Relaxed structures from a DFT study of an O vacancy near the interface of amorphous HfO2 on amorphous SiO2

They can include metastable forms and reference structures, such as a clean host or a free molecule. Learned potentials proposed many of the starting structures, and made any amorphous part.

A reaction's end (H2Hf40O149Si35, charge +2), relaxed in r2SCAN:
226
Lattice="11 0 0 0 11 0 0 0 24.3671" pbc="T T T"
H 0.53 8.934 0.045
O 7.115 3.898 0.106
Hf 8.033 7.479 0.149
Hf 3.332 10.843 0.133
Si 7.936 2.488 0.187
O 1.375 3.145 0.497
O 6.862 1.416 0.865
Hf 4.336 7.657 0.894
O 1.601 0.178 1.087
O 9.294 2.865 1.059
Hf 10.861 4.412 1.145
O 6.23 8.089 1.193
O 9.099 8.989 1.29
Hf 10.591 10.67 1.259
Hf 7.16 10.173 1.422
H 0.212 8.297 1.552
O 3.901 0.893 1.842
O 8.817 0.352 1.881
O 8.615 6.401 1.877
O 3.37 9.181 2.001
Hf 2.099 1.952 2.129
O 0.78 5.801 2.209
O 0.334 8.814 2.371
O 4.135 3.386 2.542
O 3.561 6.654 2.482
O 0.042 1.266 2.615
Hf 5.615 1.998 2.68
O 5.806 10.812 2.893
O 7.35 3.058 2.992
Hf 9.166 1.976 3.132
O 9.817 4.187 3.143
Hf 9.226 8.093 3.224
O 7.536 9.12 3.197
Hf 7.905 5.042 3.334
Hf 1.875 7.544 3.294
O 1.345 3.337 3.372
Hf 3.737 10.452 3.521
Hf 4.092 5.057 3.722
O 6.01 5.526 3.701
O 2.41 0.913 3.916
O 8.177 0.612 4.329
Hf 0.394 4.999 4.31
O 10.961 7.135 4.28
O 8.342 6.703 4.483
O 5.264 1.67 4.597
O 2.246 5.939 4.564
O 2.707 8.796 4.56
Hf 6.716 10.042 4.821
Hf 1.16 1.987 5.126
O 10.06 2.333 5.094
O 9.329 9.101 5.114
O 4.732 10.137 5.197
O 3.895 3.866 5.342
O 7.705 4.435 5.47
O 6.191 8.146 5.479
O 4.497 6.285 5.626
O 0.317 0.159 5.704
O 1.311 3.915 5.796
Hf 6.571 6.209 5.87
Hf 9.227 0.298 6.04
O 10.206 5.329 5.962
Hf 9.834 7.354 6.127
Hf 4.164 8.368 6.194
Hf 4.494 2.199 6.38
O 2.463 1.656 6.649
Hf 9.175 3.607 6.617
Hf 2.793 5.148 6.636
O 7.326 10.622 6.652
O 8.43 1.812 7.099
O 8.134 6.854 7.126
O 0.481 8.021 7.085
Hf 0.849 10.049 7.263
O 2.808 9.726 7.368
O 4.921 0.542 7.53
O 3.157 7.024 7.464
O 5.975 2.877 7.587
O 9.802 10.272 7.727
O 0.027 3.066 7.942
O 3.466 3.679 7.95
O 5.119 8.726 7.918
O 1.28 5.49 8.039
O 5.913 5.777 8.025
Hf 6.807 0.961 8.218
O 8.833 4.263 8.473
Hf 1.843 2.238 8.567
O 0.869 0.48 8.68
Hf 1.676 7.404 8.804
Hf 7.855 6.064 9.001
Hf 4.065 10.326 8.976
Hf 5.152 3.995 9.264
Hf 10.848 4.624 9.253
O 9.846 6.477 9.309
Hf 4.924 7.356 9.383
O 3.349 1.253 9.495
O 0.443 8.945 9.546
O 8.456 1.132 9.616
O 6.133 10.444 9.586
O 3.204 8.467 9.67
Hf 10.085 10.808 9.72
O 6.955 7.601 9.835
O 3.861 5.748 9.921
O 5.987 2.196 10.04
O 6.903 4.633 10.191
O 1.394 3.509 10.266
O 1.123 6.267 10.512
Hf 7.983 2.905 10.591
O 9.083 9.275 10.66
O 9.851 3.692 10.885
Hf 10.439 7.691 10.922
O 4.002 3.617 11.006
Hf 7.077 9.357 11.026
O 10.834 0.899 11.129
O 5.136 8.322 11.297
O 3.904 10.566 11.253
Hf 4.185 1.651 11.412
Hf 2.611 5.053 11.474
Hf 0.267 2.602 11.922
O 8.991 6.657 11.899
O 7.357 10.92 12.15
Si 4.188 9.293 12.213
O 2.362 1.876 12.338
O 7.852 2.456 12.452
O 0.381 7.912 12.595
O 5.427 1.571 12.903
O 1.047 4.343 12.971
O 3.5 5.907 12.998
O 7.28 8.222 12.991
O 2.941 8.68 13.027
Si 6.994 1.203 13.053
Si 8.411 7.06 13.335
O 5.234 9.748 13.399
O 0.321 1.895 13.788
Si 1.855 1.422 13.855
O 2.004 10.853 14
Si 0.078 7.62 14.149
O 7.715 5.864 14.16
Si 6.17 8.674 14.159
O 9.659 4.179 14.264
O 9.473 7.797 14.318
Si 0.258 4.575 14.432
Si 4.329 6.046 14.378
O 5.364 7.313 14.405
Si 2.324 9.345 14.391
O 7.409 0.929 14.58
O 5.072 4.619 14.606
O 0.464 6.152 14.659
O 2.802 2.182 14.894
O 0.985 8.664 14.966
Si 8.411 4.772 15.148
O 7.038 9.387 15.316
O 3.417 9.301 15.577
O 3.466 6.305 15.744
O 7.229 3.823 15.757
O 0.704 3.876 15.816
Si 7.634 10.867 15.751
Si 5.609 3.923 15.978
O 9.184 10.932 16.23
O 4.951 2.468 16.281
Si 3.401 2.018 16.388
O 9.133 5.477 16.413
O 3.104 0.526 16.9
O 0.3 1.428 16.873
O 6.786 0.307 17.046
Si 0.892 2.947 17.123
Si 3.343 9.953 17.054
O 5.063 4.841 17.222
Si 4.199 6.227 17.198
Si 9.983 0.656 17.442
O 2.494 2.93 17.377
O 5.326 7.367 17.43
O 4.733 9.821 17.79
Si 8.928 5.728 17.987
O 2.306 9.115 17.972
O 7.626 6.58 18.248
Si 6.141 10.403 18.194
O 9.137 1.801 18.255
O 3.09 6.532 18.346
O 0.15 3.477 18.473
O 7.03 9.086 18.526
O 10.193 6.547 18.558
Si 6.449 7.573 18.573
O 10.282 10.522 18.569
O 8.698 4.34 18.773
Si 2.556 7.915 19.039
Si 9.679 3.105 19.062
O 5.929 0.309 19.496
O 1.193 7.619 19.807
Si 10.65 7.234 19.93
O 5.902 7.22 20.067
Si 9.802 10.197 20.077
O 3.594 8.434 20.197
O 9.839 8.596 20.304
O 8.337 10.754 20.464
Si 6.955 0.553 20.69
O 9.658 2.87 20.685
O 7.167 2.136 20.812
Si 4.688 7.605 21.05
O 10.822 10.975 21.083
O 10.456 6.167 21.158
Si 8.333 2.897 21.62
O 3.927 6.303 21.637
O 6.234 0.016 22.036
O 7.834 4.392 21.974
O 5.296 8.523 22.278
Si 0.41 0.417 22.491
O 1.014 1.929 22.485
O 2.648 4.146 22.744
O 5.251 4.315 22.686
Si 10.711 6.493 22.715
O 1.123 7.38 22.69
O 1.677 10.309 22.748
Si 3.906 5.206 22.831
Si 6.093 9.746 22.978
O 8.472 2.117 23.058
Si 6.743 4.745 23.12
O 9.586 7.433 23.336
Si 2.098 2.764 23.37
Si 1.55 8.761 23.351
O 6.854 6.291 23.493
O 10.429 0.18 23.749
O 10.799 5.22 23.739
O 7.493 9.381 23.715
O 3.242 1.688 23.755
O 3.042 8.726 23.952
O 3.925 6.027 24.221
O 5.27 10.223 24.334

A reaction's end (H2Hf40O149Si35, charge +2), relaxed in r2SCAN:
226
Lattice="11 0 0 0 11 0 0 0 24.3671" pbc="T T T"
O 6.954 3.775 0.06
Hf 8.031 7.376 0.131
Si 7.878 2.434 0.171
H 0.542 8.908 0.174
O 1.196 3.213 0.54
O 6.854 1.335 0.882
Hf 4.291 7.668 0.865
O 1.661 0.048 1.05
O 9.187 2.859 1.08
Hf 10.559 4.634 1.149
O 6.204 8.015 1.214
O 9.085 8.825 1.308
Hf 10.61 10.5 1.303
O 8.747 5.929 1.538
Hf 7.163 10.085 1.459
H 2.401 9.754 1.736
O 3.851 0.941 1.791
O 8.832 0.231 1.91
Hf 1.947 1.937 2.088
O 3.13 9.213 2.145
O 0.685 5.8 2.277
O 0.027 1.225 2.521
O 4.269 3.517 2.501
O 3.531 6.747 2.479
Hf 5.572 2.016 2.618
O 0.309 9.011 2.65
O 5.776 10.728 2.891
O 7.316 3.002 3.045
Hf 9.15 1.918 3.108
O 9.812 4.097 3.221
O 7.587 9.079 3.221
Hf 7.928 4.999 3.284
Hf 1.786 7.667 3.34
Hf 9.404 8.229 3.319
O 1.373 3.279 3.435
Hf 4.114 5.133 3.704
O 6.055 5.574 3.724
Hf 3.799 10.579 3.689
O 2.325 0.88 3.891
O 8.174 0.581 4.35
Hf 0.425 4.983 4.306
O 8.487 6.663 4.328
O 0.02 7.155 4.384
O 4.986 1.552 4.481
O 2.258 5.942 4.56
O 2.781 8.815 4.631
Hf 6.773 9.976 4.849
O 10.065 2.272 5.102
Hf 1.165 1.978 5.16
O 9.32 9.108 5.192
O 3.957 3.893 5.322
O 4.806 10.136 5.305
O 7.728 4.43 5.456
O 6.231 8.102 5.489
O 4.502 6.295 5.627
O 0.336 0.138 5.749
O 1.341 3.907 5.814
Hf 6.569 6.16 5.852
O 10.239 5.307 5.983
Hf 9.248 0.301 6.065
Hf 9.875 7.308 6.171
Hf 4.187 8.351 6.215
Hf 4.482 2.212 6.37
Hf 9.185 3.595 6.605
Hf 2.813 5.156 6.614
O 2.49 1.643 6.66
O 7.343 10.617 6.676
O 8.434 1.814 7.112
O 8.138 6.815 7.085
O 0.5 8.009 7.118
Hf 0.855 10.039 7.317
O 2.816 9.722 7.402
O 4.927 0.568 7.544
O 3.2 7.014 7.497
O 5.987 2.886 7.558
O 9.808 10.288 7.764
O 0.04 3.058 7.938
O 3.483 3.671 7.929
O 5.139 8.742 7.942
O 1.307 5.489 8.037
O 5.92 5.77 8.011
Hf 6.814 0.969 8.221
O 8.845 4.263 8.461
Hf 1.859 2.245 8.58
O 0.883 0.493 8.717
Hf 1.707 7.396 8.824
Hf 7.861 6.064 8.982
Hf 4.082 10.333 8.985
Hf 5.162 3.996 9.25
Hf 10.86 4.629 9.234
O 9.858 6.49 9.27
Hf 4.936 7.358 9.386
O 3.364 1.266 9.505
O 8.469 1.149 9.629
O 0.466 8.948 9.553
O 6.153 10.46 9.596
O 3.224 8.469 9.693
Hf 10.09 10.832 9.748
O 6.973 7.608 9.818
O 3.864 5.752 9.921
O 6.003 2.211 10.028
O 6.91 4.646 10.18
O 1.401 3.515 10.266
O 1.125 6.259 10.51
Hf 7.992 2.92 10.593
O 9.099 9.284 10.667
O 9.858 3.717 10.88
Hf 10.443 7.691 10.906
O 4.015 3.625 11.002
Hf 7.091 9.362 11.025
O 10.833 0.917 11.164
O 5.158 8.327 11.296
O 3.923 10.575 11.25
Hf 4.188 1.662 11.418
Hf 2.626 5.058 11.479
Hf 0.266 2.631 11.929
O 8.979 6.661 11.866
Si 4.199 9.297 12.205
O 7.372 10.917 12.164
O 2.366 1.897 12.338
O 7.868 2.458 12.453
O 0.383 7.88 12.583
O 5.442 1.579 12.899
O 1.063 4.359 12.984
O 3.517 5.92 12.998
O 7.285 8.226 12.989
O 2.933 8.693 12.996
Si 7.008 1.207 13.057
Si 8.406 7.05 13.309
O 5.235 9.749 13.399
O 0.327 1.926 13.798
Si 1.855 1.44 13.853
O 1.992 10.869 13.977
O 7.71 5.844 14.118
Si 0.078 7.609 14.14
Si 6.181 8.683 14.16
O 9.674 4.188 14.268
O 9.471 7.773 14.3
Si 0.273 4.58 14.449
Si 4.344 6.053 14.38
O 5.381 7.32 14.415
Si 2.309 9.357 14.356
O 7.409 0.944 14.592
O 5.081 4.622 14.604
O 0.48 6.158 14.681
O 2.809 2.194 14.891
O 0.971 8.681 14.937
Si 8.411 4.779 15.132
O 7.048 9.403 15.315
O 3.409 9.309 15.532
O 7.239 3.824 15.749
O 3.483 6.31 15.747
O 0.705 3.887 15.842
Si 7.652 10.878 15.757
Si 5.619 3.92 15.972
O 9.209 10.941 16.215
O 4.965 2.463 16.271
Si 3.412 2.024 16.382
O 9.106 5.523 16.388
O 3.113 0.531 16.885
O 0.318 1.432 16.879
Si 3.359 9.959 17.007
O 6.838 0.31 17.079
Si 0.907 2.949 17.141
O 5.068 4.829 17.221
Si 4.213 6.22 17.202
Si 9.991 0.669 17.439
O 2.512 2.935 17.38
O 5.352 7.344 17.448
O 4.772 9.81 17.69
O 2.331 9.126 17.935
Si 8.949 5.751 17.97
O 9.139 1.819 18.236
Si 6.148 10.39 18.189
O 3.1 6.539 18.343
O 7.657 6.591 18.303
O 0.172 3.461 18.503
O 10.231 6.567 18.508
Si 6.459 7.561 18.603
O 7.027 9.077 18.551
O 10.275 10.547 18.579
O 8.729 4.357 18.742
Si 2.575 7.938 19.012
Si 9.681 3.111 19.06
O 5.881 0.262 19.506
O 1.209 7.669 19.776
Si 10.672 7.262 19.883
O 5.898 7.204 20.092
Si 9.783 10.208 20.08
O 3.622 8.471 20.156
O 9.838 8.605 20.27
O 8.304 10.736 20.464
Si 6.913 0.514 20.697
O 9.602 2.874 20.68
O 7.113 2.098 20.817
Si 4.664 7.611 21.042
O 10.498 6.191 21.106
O 10.777 10.993 21.106
Si 8.277 2.874 21.614
O 3.844 6.336 21.606
O 7.73 4.351 21.971
O 6.197 10.978 22.054
O 5.254 8.496 22.304
Si 0.335 0.451 22.524
O 0.879 1.99 22.527
O 5.118 4.316 22.659
Si 10.676 6.584 22.658
O 1.051 7.533 22.668
O 2.478 4.27 22.755
Si 3.799 5.246 22.803
O 1.667 10.395 22.767
O 8.452 2.088 23.048
Si 6.067 9.708 23.006
Si 6.624 4.691 23.111
O 9.46 7.473 23.185
Si 1.896 2.912 23.413
Si 1.507 8.857 23.418
O 6.77 6.226 23.515
O 3.129 1.892 23.744
O 10.783 5.34 23.699
O 10.409 0.113 23.788
O 7.45 9.336 23.754
O 3.003 8.828 24.025
O 3.876 6.085 24.19
Hf 3.361 0.052 24.331
O 5.208 10.193 24.344

A reaction's end (H2Hf40O149Si35, charge +2), relaxed in r2SCAN:
226
Lattice="11 0 0 0 11 0 0 0 24.3671" pbc="T T T"
H 0.203 8.578 0.031
O 7.12 3.759 0.108
Hf 3.346 10.764 0.148
Si 7.982 2.377 0.193
Hf 8.107 7.359 0.158
O 1.234 3.175 0.517
H 0.804 8.598 0.478
Hf 4.373 7.617 0.844
O 6.942 1.302 0.9
O 1.628 0.112 1.083
O 9.326 2.793 1.051
Hf 10.637 4.6 1.118
O 6.293 7.972 1.196
O 9.094 8.787 1.373
Hf 10.704 10.49 1.358
O 8.804 5.878 1.497
Hf 7.234 10.091 1.479
O 3.919 0.879 1.84
O 3.41 9.22 1.792
O 8.919 0.223 1.904
Hf 2.084 1.948 2.066
O 0.743 5.779 2.254
O 3.537 6.686 2.427
O 4.22 3.408 2.531
O 0.103 1.218 2.642
Hf 5.639 1.966 2.676
O 0.322 8.999 2.695
O 5.809 10.767 2.889
O 7.39 3.013 2.97
Hf 9.233 1.918 3.113
O 9.849 4.101 3.195
Hf 7.949 4.978 3.246
Hf 1.74 7.552 3.233
O 7.597 9.144 3.288
O 1.43 3.284 3.421
Hf 9.399 8.26 3.386
Hf 3.723 10.4 3.466
Hf 4.109 5.09 3.677
O 6.055 5.547 3.656
O 2.457 0.884 3.894
O 8.217 0.595 4.337
Hf 0.44 4.929 4.321
O 8.431 6.682 4.324
O 0.001 7.088 4.363
O 2.793 8.728 4.445
O 2.262 5.914 4.541
O 5.371 1.668 4.613
Hf 6.683 10.11 4.831
Hf 1.209 1.945 5.11
O 10.089 2.303 5.119
O 9.414 9.097 5.246
O 4.692 10.171 5.185
O 3.953 3.888 5.32
O 7.722 4.44 5.427
O 6.201 8.184 5.453
O 4.522 6.306 5.588
O 0.345 0.145 5.737
Hf 6.587 6.235 5.748
O 1.353 3.878 5.823
O 10.243 5.282 5.993
Hf 9.252 0.308 6.063
Hf 9.897 7.282 6.194
Hf 4.167 8.385 6.161
Hf 4.532 2.22 6.356
Hf 9.151 3.603 6.594
Hf 2.824 5.158 6.6
O 2.508 1.658 6.652
O 7.334 10.639 6.664
O 8.434 1.816 7.116
O 8.119 6.817 7.061
O 0.513 8.014 7.125
O 2.814 9.742 7.332
Hf 0.852 10.052 7.309
O 4.934 0.566 7.526
O 3.195 7.029 7.466
O 5.995 2.895 7.595
O 9.814 10.322 7.777
O 3.487 3.705 7.944
O 5.118 8.762 7.902
O 0.038 3.056 7.982
O 1.308 5.49 8.023
O 5.885 5.794 8.046
Hf 6.814 0.975 8.223
O 8.826 4.265 8.471
Hf 1.869 2.266 8.55
O 0.922 0.485 8.725
Hf 1.704 7.391 8.813
Hf 7.827 6.074 8.967
Hf 4.053 10.362 8.957
Hf 10.86 4.641 9.235
O 9.844 6.51 9.22
Hf 5.153 4.018 9.258
Hf 4.913 7.391 9.355
O 3.378 1.302 9.509
O 8.463 1.147 9.632
O 0.448 8.945 9.561
O 6.11 10.472 9.592
O 3.199 8.516 9.652
O 6.937 7.629 9.808
Hf 10.103 10.841 9.756
O 3.811 5.814 9.954
O 5.996 2.23 10.052
O 6.904 4.664 10.188
O 1.417 3.543 10.291
O 1.092 6.257 10.494
Hf 8.007 2.945 10.559
O 9.08 9.302 10.669
O 9.869 3.738 10.887
Hf 10.404 7.685 10.87
O 4.018 3.67 11.025
Hf 7.058 9.373 11.004
O 10.838 0.942 11.17
O 5.101 8.375 11.312
O 3.873 10.616 11.295
Hf 4.2 1.694 11.423
Hf 2.613 5.092 11.487
O 8.893 6.658 11.789
Hf 0.283 2.656 11.934
Si 4.152 9.338 12.248
O 7.317 10.917 12.158
O 2.388 1.97 12.394
O 7.893 2.467 12.416
O 0.345 7.79 12.561
O 5.453 1.625 12.917
Si 7.017 1.237 13.029
O 0.957 4.411 13.034
O 7.206 8.216 12.959
O 3.438 5.938 13.084
O 2.891 8.734 13.075
Si 8.317 7.019 13.235
O 5.175 9.775 13.467
O 0.324 1.95 13.815
Si 1.86 1.499 13.896
O 7.6 5.817 14.037
Si 0 7.611 14.117
O 2.05 10.934 14.052
O 9.386 7.714 14.237
Si 6.154 8.7 14.164
Si 2.212 9.398 14.411
O 7.488 0.976 14.546
O 9.612 4.292 14.471
Si 0.225 4.643 14.515
Si 4.27 6.1 14.458
O 5.322 7.359 14.47
O 4.99 4.665 14.713
O 0.451 6.22 14.781
O 0.796 8.788 14.867
O 2.788 2.228 14.979
Si 8.275 4.883 15.187
O 7.084 9.428 15.271
O 3.15 9.249 15.721
Si 7.733 10.891 15.684
O 7.166 3.849 15.789
O 0.711 3.924 15.881
O 3.454 6.369 15.875
Si 5.561 3.945 16.052
O 9.292 10.905 16.147
O 4.949 2.477 16.355
Si 3.398 2.053 16.461
O 8.692 5.792 16.47
O 0.358 1.432 16.876
O 6.957 0.372 17.019
O 3.161 0.562 17.01
Si 3.416 10 17.108
Si 0.897 2.965 17.161
O 5.01 4.827 17.335
Si 4.267 6.273 17.276
Si 10.037 0.631 17.394
O 5.518 7.296 17.355
O 2.493 2.962 17.454
O 4.941 9.786 17.465
Si 8.746 5.747 18.074
Si 6.263 10.41 18.074
O 9.152 1.751 18.191
O 7.167 9.093 18.412
O 2.604 9.325 18.363
O 0.124 3.463 18.503
O 10.107 6.493 18.521
O 3.291 6.72 18.544
O 10.323 10.497 18.53
Si 6.464 7.654 18.602
O 8.634 4.254 18.652
O 7.553 6.526 18.821
Si 9.637 3.058 19.019
Si 2.543 7.981 19.214
O 5.91 0.21 19.419
O 1.09 7.646 19.675
Si 10.55 7.216 19.873
O 5.524 7.697 19.94
Si 9.799 10.186 20.031
O 9.76 8.579 20.231
O 8.337 10.759 20.387
Si 6.915 0.464 20.643
O 9.579 2.802 20.632
O 7.085 2.042 20.842
O 3.188 8.399 20.921
O 10.461 6.181 21.119
O 10.827 10.899 21.062
Si 4.696 7.565 21.275
Si 8.292 2.787 21.616
O 4.063 6.142 21.628
O 6.202 10.828 21.947
O 7.804 4.283 21.973
Si 2.229 8.699 22.401
Si 0.454 0.287 22.483
O 0.963 1.841 22.529
O 1.118 7.576 22.493
O 5.463 8.347 22.452
O 1.859 10.302 22.513
O 2.62 4.065 22.745
Si 10.756 6.616 22.652
O 5.249 4.166 22.754
Si 3.913 5.06 22.872
O 8.495 2.002 23.045
Si 6.185 9.692 23.056
Si 6.747 4.632 23.154
O 9.584 7.523 23.235
Si 1.985 2.735 23.444
O 6.881 6.182 23.493
O 10.928 5.389 23.695
O 3.212 8.675 23.678
O 10.575 10.864 23.749
O 7.582 9.364 23.775
O 3.139 1.698 23.914
O 3.916 5.969 24.195
O 5.325 10.204 24.349

A reaction's end (H2Hf40O149Si35, charge +2), relaxed in r2SCAN:
226
Lattice="11 0 0 0 11 0 0 0 24.3671" pbc="T T T"
O 7.029 3.885 0.062
Hf 8.048 7.429 0.106
Si 7.882 2.497 0.179
H 0.592 8.861 0.212
Hf 3.416 10.791 0.228
O 1.112 3.29 0.583
O 6.819 1.427 0.859
Hf 4.33 7.63 0.95
O 9.189 2.918 1.096
Hf 10.565 4.656 1.168
O 6.245 8.05 1.186
O 9.081 8.906 1.296
Hf 10.498 10.543 1.343
O 1.621 10.943 1.307
Hf 7.144 10.118 1.436
O 8.752 6.101 1.645
O 8.758 0.315 1.887
O 3.939 0.909 1.886
O 3.548 9.363 1.954
H 1.732 10.32 2.046
Hf 2.151 2.095 2.08
O 0.689 5.834 2.296
O 4.059 3.408 2.506
O 3.457 6.742 2.515
O 0.01 1.277 2.556
Hf 5.598 2.019 2.659
O 0.282 9.019 2.658
O 5.884 10.827 2.925
O 7.316 3.033 3.043
Hf 9.18 1.962 3.123
O 9.793 4.143 3.227
O 7.567 9.063 3.188
Hf 7.887 5.02 3.294
Hf 1.7 7.624 3.336
Hf 9.344 8.159 3.276
O 1.4 3.34 3.435
Hf 3.832 10.547 3.615
Hf 4.033 5.102 3.714
O 5.977 5.513 3.655
O 2.365 0.912 3.84
O 8.217 0.58 4.347
Hf 0.392 4.972 4.348
O 8.396 6.663 4.388
O 10.953 7.133 4.379
O 5.072 1.611 4.534
O 2.776 8.831 4.509
O 2.208 5.958 4.607
Hf 6.804 9.971 4.84
Hf 1.169 1.964 5.11
O 10.069 2.315 5.117
O 9.268 9.082 5.16
O 3.905 3.884 5.325
O 4.83 10.12 5.255
O 7.692 4.424 5.457
O 6.219 8.092 5.475
O 4.484 6.283 5.604
O 0.325 0.134 5.703
O 1.311 3.889 5.832
Hf 6.55 6.16 5.861
O 10.207 5.32 6.014
Hf 9.245 0.32 6.064
Hf 9.824 7.332 6.182
Hf 4.174 8.357 6.173
Hf 4.472 2.207 6.378
O 2.468 1.632 6.639
Hf 9.161 3.604 6.614
Hf 2.786 5.15 6.629
O 7.348 10.617 6.674
O 8.422 1.817 7.114
O 8.104 6.817 7.109
O 0.484 8.013 7.096
Hf 0.857 10.043 7.273
O 2.817 9.72 7.35
O 4.918 0.553 7.528
O 3.172 7.02 7.468
O 5.974 2.879 7.571
O 9.812 10.264 7.737
O 3.465 3.66 7.935
O 5.123 8.725 7.908
O 0.018 3.053 7.961
O 1.29 5.483 8.044
O 5.9 5.759 8.014
Hf 6.803 0.959 8.216
O 8.822 4.247 8.48
Hf 1.844 2.239 8.564
O 0.877 0.477 8.685
Hf 1.686 7.395 8.807
Hf 7.847 6.051 8.999
Hf 4.067 10.326 8.965
Hf 10.845 4.62 9.247
Hf 5.149 3.988 9.255
O 9.843 6.483 9.268
Hf 4.919 7.353 9.366
O 3.349 1.253 9.496
O 0.453 8.941 9.546
O 8.458 1.127 9.619
O 6.13 10.442 9.581
O 3.207 8.471 9.664
Hf 10.088 10.808 9.725
O 6.951 7.598 9.815
O 3.85 5.746 9.909
O 5.991 2.193 10.033
O 6.894 4.631 10.191
O 1.397 3.507 10.263
O 1.114 6.261 10.51
Hf 7.987 2.903 10.585
O 9.082 9.268 10.648
O 9.853 3.697 10.886
Hf 10.439 7.686 10.904
O 4.007 3.614 11.002
Hf 7.075 9.35 11.014
O 10.838 0.899 11.134
O 3.915 10.564 11.25
O 5.138 8.315 11.285
Hf 4.194 1.647 11.412
Hf 2.615 5.048 11.47
Hf 0.27 2.605 11.919
O 8.989 6.641 11.868
O 7.366 10.904 12.147
Si 4.194 9.286 12.205
O 2.369 1.877 12.333
O 7.865 2.441 12.446
O 0.373 7.916 12.579
O 5.443 1.559 12.903
O 1.059 4.344 12.967
O 3.511 5.906 12.989
O 7.281 8.203 12.969
O 2.94 8.678 13.01
Si 7.011 1.188 13.053
Si 8.41 7.038 13.307
O 5.242 9.732 13.393
Si 1.861 1.424 13.849
O 0.329 1.901 13.787
O 2.007 10.854 13.987
O 7.716 5.836 14.122
Si 0.075 7.619 14.132
Si 6.185 8.66 14.148
O 9.675 4.173 14.261
O 9.467 7.775 14.296
Si 0.271 4.578 14.429
Si 4.34 6.037 14.37
O 5.38 7.3 14.408
Si 2.322 9.344 14.372
O 7.447 0.907 14.577
O 5.076 4.604 14.592
O 0.472 6.157 14.646
O 2.811 2.183 14.886
O 0.979 8.669 14.947
Si 8.412 4.76 15.128
O 7.068 9.367 15.299
O 3.422 9.296 15.551
O 7.236 3.803 15.734
O 3.477 6.294 15.735
Si 7.673 10.841 15.747
O 0.723 3.896 15.819
Si 5.618 3.906 15.961
O 9.22 10.904 16.248
O 4.964 2.45 16.269
Si 3.412 2.01 16.378
O 9.108 5.487 16.393
O 0.317 1.447 16.847
O 3.102 0.519 16.885
O 6.829 0.269 17.047
Si 3.356 9.948 17.027
Si 0.913 2.958 17.119
O 5.076 4.826 17.206
Si 4.204 6.207 17.192
Si 10.017 0.668 17.442
O 2.515 2.932 17.37
O 5.322 7.351 17.451
O 4.751 9.823 17.753
O 2.327 9.1 17.942
Si 8.926 5.731 17.97
O 9.154 1.812 18.237
Si 6.156 10.382 18.192
O 3.085 6.504 18.332
O 7.62 6.564 18.272
O 0.175 3.474 18.477
O 10.196 6.564 18.506
Si 6.433 7.539 18.608
O 7.007 9.056 18.583
O 10.376 10.585 18.603
O 8.724 4.344 18.762
Si 2.567 7.901 19.011
Si 9.698 3.107 19.057
O 5.954 0.315 19.475
O 1.198 7.628 19.766
Si 10.655 7.253 19.877
O 5.873 7.148 20.091
Si 9.86 10.22 20.091
O 3.604 8.418 20.169
O 9.845 8.614 20.249
O 8.396 10.803 20.437
Si 6.992 0.56 20.659
O 9.665 2.867 20.682
O 7.172 2.143 20.805
O 10.461 6.196 21.109
Si 4.662 7.585 21.061
O 10.872 10.914 21.172
Si 8.338 2.899 21.618
O 3.854 6.33 21.697
O 6.286 -0.001 22
O 7.818 4.39 21.956
O 5.288 8.533 22.258
O 0.985 1.958 22.532
Si 0.436 0.422 22.571
O 5.207 4.32 22.627
O 1.073 7.501 22.645
Si 10.667 6.601 22.654
O 2.604 4.145 22.853
Si 3.869 5.204 22.868
Si 6.125 9.733 22.94
O 1.741 10.364 22.901
O 8.475 2.128 23.064
Si 6.699 4.743 23.075
O 9.505 7.552 23.189
O 6.825 6.289 23.445
Si 1.899 2.863 23.532
Si 1.545 8.783 23.451
O 10.733 5.369 23.713
O 7.494 9.356 23.713
O 10.495 0.17 23.848
O 3.057 8.692 24.013
O 2.918 1.777 24.217
O 3.958 5.995 24.274
O 5.3 10.271 24.276
